Simulation summary

[r2SCAN] Au2AgInSb (space group P3m1): c-axis resistivity–mean free path product = 14.64 10⁻¹⁶ Ω m²
[LDA] Mo2RhNi (space group Pmmm): enthalpy of formation = -0.11 eV/atom